DFT (r2SCAN) gives interstitial chlorine diffusion in zinc telluride (zinc-blende, singly positive) (remark: The final single points moved r2SCAN's barrier by -0.15 eV, so it depends on the k-points, or on which electronic state a run finds; this method missed its lab check) a barrier to long-range migration in 3D of 0.57 eV.

DFT (r2SCAN) predicts that Zr migration by the interstitial mechanism in GaAs (zinc-blende, charge +1, unpaired electrons: 3) (remark: If the spin changes on the way, to 1 unpaired electrons, the barrier in r2SCAN could be as low as 1.26 eV) has a barrier to long-range migration in 3D of 2.08 eV.

RPA+ on r2SCAN's orbitals gives interstitial antimony diffusion in aluminium oxide (corundum, singly negative) (remark: In r2SCAN a form with the displaced host atom further from the guest, or the host further rearranged, lies up to 0.2 eV below the lowest compact form; this method missed its lab check) a barrier to long-range migration in 3D of 1.11 eV.

DFT (r2SCAN) predicts that Ta migration by the interstitial mechanism in ZnS (zinc-blende, charge +2, unpaired electrons: 3) (remark: If the spin changes on the way, to 1 unpaired electrons, the barrier in r2SCAN could be as low as 1.21 eV; If the spin changes on the way, to 1 unpaired electrons, the barrier in HSE06 could be as low as 1.48 eV; this method missed its lab check) has a barrier to long-range migration in 3D of 1.49 eV.

HSE06 on a learned potential's paths predicts that barium diffusion via vacancies in BaBiBSe4 (#12) (ion charge: 2, path: the easiest) has a diffusion energy barrier of 0.82 eV.

RPA+ on HSE06's orbitals gives interstitial fluorine diffusion in indium gallium zinc oxide (ordered crystalline, singly negative) (remark: this method missed its lab check) an Em along [0 1 0] of 1.07 eV.

DFT (r2SCAN) predicts that interstitial titanium diffusion in boron nitride (#194) (hexagonal, doubly positive, unpaired electrons: 2) has a ΔEm for migration in the (0 0 1) plane of 0.90 eV.

DFT (r2SCAN) predicts that H migration by the interstitial mechanism in SiC (P63mc) (4H, charge +1) has a ΔEm for migration in the (0 0 1) plane of 0.54 eV and an upper limit on E_mig for 3D diffusion of 0.71 eV.

RPA+ on r2SCAN's orbitals gives interstitial zirconium diffusion in indium(III) phosphide (zinc-blende, net charge +4) a barrier to long-range migration in 3D of 2.43 eV.

RPA+ on r2SCAN's orbitals predicts that interstitial manganese diffusion in gallium(III) antimonide (zinc-blende, singly positive, unpaired electrons: 4) has a barrier to long-range migration in 3D of 0.24 eV.

CCSD(T) embedded in RPA+ gives F migration by the interstitial mechanism in TiO2 (anatase, charge +1) (remark: At the highest saddle the closed shell isn't the lowest electronic state; In earlier runs, with structures that HSE06 relaxed itself, its barrier was 3.18 eV, so r2SCAN's may not suit this or the later methods; A doubles amplitude reaches 0.26, so one determinant may be a poor start; this method missed its lab check) a ΔEm for migration in the (0 0 1) plane of 2.74 eV.

r2SCAN on a learned potential's paths predicts that silver diffusion via vacancies in Ag2CdGeS4 (#31) (ion charge: 1, path: the easiest) has a diffusion energy barrier of 0.54 eV.